Simulation summary

crystal & space group & system & functional & remark & result \\
\hline
bare Rh(111) slab & - & surface Rh atom (bonded to 12 Rh; 2.2 Å below the surface's top heavy atom; one of 16 alike) & RPBE ΔSCF on r2SCAN+rVV10 geometries & - & Rh 3d5/2 core-level binding energy (CLBE, Fermi-level reference, aligned to one measured peak) 307.40 eV; binding energy offset of the rhodium 3d5/2 photoemission peak from the substrate's own peak 0.18 eV \\
gas-phase reaction MoOF4 + Si(OCH3)(OSiH3)3 → MoO(CH3O)F3 + SiF(OSiH3)3 & - & second reactant: a molecular model of a methoxy group; surface modeled: silica & PBE0-D3(BJ)//ωB97X-D3(BJ) & not checked against measurements & activation enthalpy at 298 K relative to the separated reactants on the singlet surface 3.0 kJ/mol \\
low-density amorphous InGaZnO$_{4}$ (5.53 g/cm³) & - & O atom (bonded to 3 In and 1 Zn; 3.10 Å from the defect) at an O vacancy holding two H (charge +2; as one H on metal and a hydroxyl; the missing O was bonded to 2 In, 1 Ga and 1 Zn; nearest metals Ga at 1.7 Å, Zn at 2.0 Å, In at 2.6 Å, In at 2.9 Å and Ga at 3.1 Å) & LAK on r2SCAN geometries & such values missed their lab check; a learned potential made the glass & ¹⁷O NMR quadrupolar coupling parameter C_Q -2.01 MHz \\
reaction MoCp(CO)2* → Mo(CO)2* + (Cp)* on Mo(111) & - & - & optB88-vdW//rev-vdW-DF2 & this method puts whole depositions too far uphill & ΔE$_{r}$ (each adsorbed species calculated separately) -0.10 eV \\
gas-phase reaction Al(N(CH3)2)2(Me-amd) → Al(CH3NCH2)(N(CH3)2)(Me-amd) + H & - & Me-amd: N,N'-dimethylacetamidinate & rev-vdW-DF2//PBE0-D3(BJ) & not checked against measurements & 298 K enthalpy of reaction 361.0 kJ/mol \\
hcp Ru(0001) / B32 LiAl(110) junction & - & stack given from the bottom upwards, 14:3 matched surface cells, coherency strain up to 2.2%, azimuthal misorientation 4° between successive crystals' close-packed rows & DFT-r2SCAN & an idealized interface; a lower structure may exist & net sheet charge density of the lower Ru (Bader partitioning) -10.7 e/nm²; net Bader charge per unit area of the upper LiAl 10.7 e/nm² \\
the reaction CF2C(O)CC(CF3)O* → CF3C(O)CCO* + CF2* on Ir(211) & - & - & harmonic transition-state theory on rev-vdW-DF2 & this method missed its lab check on barriers & log10 of the forward rate constant in s⁻¹ at 200 °C 7.2; log10 of the forward rate constant in s⁻¹ at 300 °C 8.4; log10 of the forward rate constant in s⁻¹ at 400 °C 9.2; common logarithm of the rate constant of the back reaction in s⁻¹ per site, at 300 °C and unit coverages 1.2 \\
Si(100)-(2×1)-H with singly H-terminated dimer atoms & - & reaction Si-H* + SiMe3(NMe2) → Si-NMe2* + SiHMe3 (ligand's swap with surface hydrogen), 1.18 nm² surface cell & ωB97M-V//r2SCAN+rVV10 & not checked against measurements & energy barrier measured from the adsorbed state 1.55 eV; ΔE$_{TS}$ with reactants at infinite separation as reference 1.03 eV; reverse barrier from the adsorbed products 1.44 eV; overall barrier height, largest energy difference between any state and a later, higher one, counting desorption 1.55 eV \\
wurtzite CdSe & P63mc & interstitial Cu, in the growth that favours it most, with chemical potentials relative to the elements of 0 eV for Cu & r2SCAN+rVV10 with HSE06 band edges + a hydrogenic model with r2SCAN's band mass & a lower state may be missing; not checked against measurements & formation energy (charge 0, Fermi level at VBM) 1.45 eV \\
surface dissociation step CH$_{2}$NH* + * → CH$_{2}$N* + H* on Co/Si-terminated CoSi(100) & - & - & optB88-vdW//rev-vdW-DF2 & not checked against measurements & ΔE$_{r}$ (each adsorbed species calculated separately) 0.51 eV \\
amorphous In-Ga-Zn oxide (In:Ga:Zn = 3:1:1) & - & O atom (of a hydroxyl; neighbours In at 2.13 Å (which has 6 O), In at 2.18 Å (6 O), In at 2.25 Å (6 O); H at 0.975 Å; 0.98 Å from the defect) at interstitial H (charge +1; as a hydroxyl; nearest metals In at 2.4 Å, In at 2.5 Å, In at 2.6 Å, Ga at 3.1 Å and In at 3.1 Å) & r2SCAN ΔSCF & a learned potential made the glass; without the cell's charged background, about 0.2 eV higher per unit of positive charge & XPS chemical shift ΔE$_{b}$ of the O 1s level relative to its mean in the defect-free film 2.04 eV \\
indium-doped wurtzite Al$_{0.67}$Sc$_{0.33}$N (2.08% of cation sites) & - & zero external stress, random alloy modelled by one Al$_{31}$Sc$_{16}$InN$_{48}$ SQS & DFT-r2SCAN & not checked against measurements & a-axis lattice parameter 3.272 Å; c 5.032 Å \\
ZnO & P63mc & wurtzite structure, in shear on (0001) along [1-100], other stresses relaxed & RPBE & - & Cauchy shear stress τ under 36.8% shear deformation 8.06 GPa \\
zinc-blende AlAs & F-43m & interstitial Si, charge +2, no free-carrier scattering, 1e20 defects/cm³ & PBEsol (partly with r2SCAN force constants) + T-matrix and Boltzmann transport & the same calculation in r2SCAN missed its lab check on dopants that give free carriers; the defect's scattering is probably a little low & mean defect-induced phonon scattering rate at 0.5 THz 0.040 ns⁻¹; mean defect-induced phonon scattering rate at 1 THz 1.1 ns⁻¹; mean defect-induced phonon scattering rate at 1.5 THz 34 ns⁻¹; mean defect-induced phonon scattering rate at 2 THz 120 ns⁻¹; mean defect-induced phonon scattering rate at 3 THz 83 ns⁻¹; mean defect-induced phonon scattering rate at 4 THz 89 ns⁻¹ \\
zirconium vacancy on the (10-11)-oriented surface of P6/mmm-structured Zr$_{4}$Al$_{3}$ with both Al and Zr in the terminating layer & - & lowest-energy displacement pattern found for the top atoms in the termination's own unit cell & RPBE & not checked against measurements; may include the magnetism of the slab's underside; uses lower magnetic states in which it wasn't relaxed & E$_{f}$^eff at 300 °C (relative to stoichiometric bulk) 0.69 eV \\
near-interface Si dangling bond with three O neighbours in SiO$_{2}$ on the polar 4H-SiC surfaces & - & 4.6 Å into the amorphous SiO2 from interface 1, the Si face, (0001), of 4H-SiC against SiO2, total charge 0, reaction: Si-Cl + H2O → Si-OH + HCl & r2SCAN+rVV10 + transition-state theory with a kT/h prefactor & one path at one site in one model; an end point may not be fully relaxed; a higher saddle may be missing; not checked against measurements & log10 k$_{f}$ (k$_{f}$ in s⁻¹, ZPE-corrected) at 125 °C -3.9; log10 k$_{f}$ (k$_{f}$ in s⁻¹, ZPE-corrected) at 400 °C 3.2 \\